DFT results

Co3Ag4Cu5 (P3m1) | TM | density of states within about 0.4 eV of the Fermi level 0.530 states/eV per atom | spin polarisation near the Fermi level -43.23 % | largest spin moment on one atom 1.811 μB
CaCu2Zn9 (P6/mmm), In on the Zn site (8-fold site), 1 in 27 | LDA | density of states within about 0.4 eV of the Fermi level 0.260 states/eV per atom
Zr6NbMoC8 (C2/m), P on the C site (site 2 of 4), 1 in 24 | r²SCAN-L (remark: doubtful: the cells may differ in a second way, such as a distortion that only some of them made, so their differences needn't come from the stated change) | density of states within about 0.4 eV of the Fermi level 0.214 states/eV per atom
CdSnS2 (P4/mmm), neutral Sn vacancy, 32-atom cell | rVV10 | density of states within about 0.4 eV of the Fermi level 0.236 states/eV per atom
TiRhP (P31m) | optB88-vdW | density of states within about 0.4 eV of the Fermi level 0.695 states/eV per atom
V3Mo (Fm-3m), neutral vacancy on the vanadium sublattice (next to 8 V), 32-atom cell | PBEsol | density of states within about 0.4 eV of the Fermi level 1.327 states/eV per atom
MnAu14Ge (Amm2), neutral Mn interstitial, 32-atom cell | PBEsol | density of states within about 0.4 eV of the Fermi level 0.380 states/eV per atom | spin polarisation near the Fermi level -14.88 % | net spin moment of the cell 11.5 μB | largest spin moment on one atom 3.814 μB
Mn3Pt5 (P2/m), neutral vacancy on the Mn sublattice (next to 2 Mn and 10 Pt), 32-atom cell | PBEsol | density of states within about 0.4 eV of the Fermi level 0.723 states/eV per atom | spin polarisation near the Fermi level 3.44 % | net spin moment of the cell 4.012 μB | largest spin moment on one atom 3.619 μB
beta-LiSn, neutral vacancy on the Sn sublattice (site 2 of 2), 24-atom cell | HSEsol | density of states within about 0.4 eV of the Fermi level 0.235 states/eV per atom
Pb2FeTaO6 (Amm2), neutral vacancy on the O sublattice (next to 1 Fe and 1 Ta), 30-atom cell | PBEsol (remark: not the ground state) | density of states within about 0.4 eV of the Fermi level 0.234 states/eV per atom | spin polarisation near the Fermi level -77.49 % | net spin moment of the cell 10.92 μB | largest spin moment on one atom 3.481 μB
L21 HfCo2Al, Ta on the Hf site, 1 in 8 | r2SCAN | density of states within about 0.4 eV of the Fermi level 0.339 states/eV per atom | spin polarisation near the Fermi level 78.24 % | net spin moment of the cell 9 μB | largest spin moment on one atom 0.831 μB
Hf3Co2Zn3 (P31m) | HSE12s | density of states within about 0.4 eV of the Fermi level 0.485 states/eV per atom
TiSnPt2Se8 (P3m1) | GFN1-xTB (tight binding) (remark: doubtful: it relaxed to a cell whose proportions differ from the given one's by over 8%) | density of states within about 0.4 eV of the Fermi level 0.828 states/eV per atom
BaRuRhP2 (I-4m2) | r2SCAN | density of states within about 0.4 eV of the Fermi level 0.361 states/eV per atom
Sc3Ir2NiSn3 (P31m), neutral Sc on the Ir site, 27-atom cell | LAK | density of states within about 0.4 eV of the Fermi level 0.353 states/eV per atom
Ba2AuCuAs2 (P-6m2) | r2SCAN | density of states within about 0.4 eV of the Fermi level 0.136 states/eV per atom
Hf5Si4 (P41212), Sn substituting for Si (site 1 of 2), 1 in 16 | SG4 | density of states within about 0.4 eV of the Fermi level 0.514 states/eV per atom
HfScZr6Sb4P4 (Cm) | rev-vdW-DF2 | density of states within about 0.4 eV of the Fermi level 0.401 states/eV per atom
Y8Ge5S (I-4) | HSE06 | density of states within about 0.4 eV of the Fermi level 0.612 states/eV per atom
Ni6Sb (P4/mmm), neutral Ni-on-Sb antisite, 28-atom cell | PBEsol | density of states within about 0.4 eV of the Fermi level 1.433 states/eV per atom | spin polarisation near the Fermi level -41.33 % | net spin moment of the cell 10.24 μB | largest spin moment on one atom 0.675 μB
CeMnNi4 (F-43m), Ba on the Ce site, 1 in 4 | PBEsol | density of states within about 0.4 eV of the Fermi level 0.983 states/eV per atom | spin polarisation near the Fermi level -33.68 % | net spin moment of the cell 20.85 μB | largest spin moment on one atom 3.841 μB
Pt3Cu5 (Cmmm), neutral Cu-on-Pt antisite (next to 10 Cu and 2 Pt), 32-atom cell | HSE06 | density of states within about 0.4 eV of the Fermi level 0.339 states/eV per atom
RuCoAl2 (Pmm2) | r²SCAN+SOC | density of states within about 0.4 eV of the Fermi level 0.539 states/eV per atom
HfNi4Al3 (P4/mmm) | HSE12s | density of states within about 0.4 eV of the Fermi level 0.365 states/eV per atom
Pt5SSe4Te5 (P3m1), neutral Se vacancy (site 2 of 4), 45-atom cell | optB88-vdW | density of states within about 0.4 eV of the Fermi level 0.364 states/eV per atom
W2Mo3AlN6 (P3m1), neutral vacancy on the Mo sublattice (site 3 of 3), 48-atom cell | r2SCAN | density of states within about 0.4 eV of the Fermi level 0.524 states/eV per atom
TaWS2Se2 (R3m), As substituting for S (next to 3 W), 25% As | r²SCAN+D3(BJ) | density of states within about 0.4 eV of the Fermi level 0.524 states/eV per atom
Mg2InGa (P4/mmm) | LDA | density of states within about 0.4 eV of the Fermi level 0.366 states/eV per atom
NbNiSn (P6_3/mmc), neutral Sn on the Nb site, 36-atom cell | HISS | density of states within about 0.4 eV of the Fermi level 0.366 states/eV per atom
PbO2 (Pnma) | r²SCAN+SOC (remark: doubtful: the average over energy may be far from the value at the Fermi level itself, and can even change the other way) | density of states within about 0.4 eV of the Fermi level 0.540 states/eV per atom
Sn2Ge13Si (Cm), neutral vacancy on the Ge sublattice (site 11 of 13), 32-atom cell | HSE06 | density of states within about 0.4 eV of the Fermi level 0.125 states/eV per atom
CaRh3Sn2 (P6mm), neutral Ca vacancy, 36-atom cell | HISS | density of states within about 0.4 eV of the Fermi level 0.376 states/eV per atom